With HSE06 on r²SCAN+rVV10 geometries, we obtain for a free-standing (0001) film of 4 cation layers cut from hexagonal (P-3m1) La2O3 (indexed on a 3.9 × 3.9 × 6.1 Å cell, 2×2 cell, with 1 NH3 taken up on each face per 53 Å² cell) (remark: not checked against measurements) a γ$_{surf}$ (mean of both faces, relative to the crystal and free NH3 at 0 K) of 0.59 J/m^2, a film energy relative to the bulk hexagonal (P-3m1) phase and free NH$_{3}$ molecules at 0 K of 245.1 meV per cation and an integral adsorption energy per NH$_{3}$, starting from the uncovered film (negative for exothermic uptake) of -0.456 eV.

Calculations on the gas-phase protolysis GeCl3OCH3 + CH3OH → GeCl2(OCH3)2 + HCl with PW6B95-D3(BJ)//ωB97X-D3(BJ) yield a ΔH$_{r}$(T = 298 K) of 21.8 kJ mol⁻¹.

With r²SCAN-D4//ωB97X-D3(BJ), we obtain for the gas-phase protolysis SiH2IOCH3 + CH3OH → SiH2(OCH3)2 + HI (remark: the same calculation in ωB97M-V missed its lab check on activation energies) an enthalpy of activation at 298 K (singlet pathway, from separated reactants) of 31.5 kJ mol⁻¹.

With DD-r²SCAN, we obtain for Pt on Ti's site in rutile TiO2 in P42/mnm (net spin 2 μB at charge +2 and 1 μB at charge +1) (remark: the spin is unsure; depends on the cell's size; such values missed their lab check) a relaxation energy in charge state +2, from the equilibrium geometry of charge state +1 of 0.66 eV, a Huang–Rhys factor S for relaxation in charge state +2 from the geometry of charge state +1 of 16, an accepting-mode phonon energy ħΩ for charge state +2, along the +2/+1 configuration coordinate of 30 meV, a relaxation energy in charge state +1, from the equilibrium geometry of charge state +2 of 0.91 eV, a Huang–Rhys factor S for relaxation in charge state +1 from the geometry of charge state +2 of 22 and an accepting-mode phonon energy ħΩ for charge state +1, along the +2/+1 configuration coordinate of 34 meV.

With HSE06 ΔSCF on r²SCAN geometries, we obtain for a Ga atom (neighbours O at 1.88, 1.90 and 1.90 Å; H at 1.53 Å; nearest metal Ga at 3.06 Å; 1.53 Å from the defect) at interstitial H (charge -1; as H on metal; nearest metals Ga at 1.5 Å, Ga at 2.4 Å, Ga at 2.8 Å, Ga at 3.1 Å and Ga at 3.3 Å) in In-Ga-Zn oxide (amorphous, 2:3:1 metal atomic ratio) (remark: not checked against measurements; a learned potential made the glass; usually not the lowest form at this charge; includes a lasting rearrangement of the glass; without the cell's charged background, about 0.2 eV higher per unit of positive charge) a Ga 2p core-level binding energy shift relative to the Ga average in the defect-free film of -0.09 eV.

With DFT-r2SCAN, we obtain for In at the Si position in zircon (ZrSiO$_{4}$) (remark: this charge state isn't settled) a shortest In–O bond length, q = -3 of 2.06 Å and an off-center displacement of In (charge state -3) of 0.72 Å.

Calculations on the gas-phase dissociative ionization e⁻ + GaMe2(hmds) → GaMe2 + hmds⁺ (rearranged) + 2 e⁻ (hmds: bis(trimethylsilyl)amido) with PBE0-D3(BJ)//ωB97X-D3(BJ) (remark: not checked against measurements) yield a thermochemical threshold at 0 K of 9.62 eV.

Calculations on Cu_1 on monolayer WS$_{2}$ with rev-vdW-DF2 (remark: the same calculation in r2SCAN+rVV10 missed its lab check on barriers) yield a minimum activation energy for surface diffusion by hopping of 0.160 eV.

With RPBE//rev-vdW-DF2, we obtain for CHOH* → HCO* + H* on Al/Cu-terminated η2-CuAl(001) (axes b < c < a) (remark: not checked against measurements) an energy of reaction with all species adsorbed separately of -0.60 eV.

With DFT-r2SCAN, we obtain for Co at the In position in c-indium oxide (In sublattice position coordinated by 6 O atoms, mean separation 2.18 Å, total spin magnetization 1 μB (charge state +1), 2 μB (charge state 0), metastable state of the 0 defect) (remark: a lower electronic state was found; the host also self-traps holes; such energies were too low in their lab check) an E$_{em}$ for hole capture at q = 0 (vertical, if radiative) of 0.31 eV.

With r²SCAN on r²SCAN+rVV10 geometries, we obtain for the reaction Si-O + NH3 → Si-NH2 + H-O of one molecule with one Si-O bond in glassy CaMgSi$_{2}$O$_{6}$ (one 1.65 Å bond screened for low product energy, nearest neighbours 4 O for the attacked Si and 1 Si plus 2 Mg for the leaving O, whose remaining bonds lie 113° and 125° from this one) (remark: the same calculation in r2SCAN+rVV10 missed its lab check on reaction energies; a learned potential made the glass; other bonds change too; the search is unsure in glasses with a metal) a product-state energy with the free molecule plus empty glass as the zero of energy (negative = more stable) of 0.18 eV.

Calculations on the gas-phase reaction WCl2(OiPr)4 → WCl2(OiPr)3 + OiPr with a collision-limit estimate on PBE0-D3(BJ) (remark: not checked against measurements) yield a common logarithm of an upper bound on the high-pressure-limit rate constant in s⁻¹ at 400 °C of -2.9.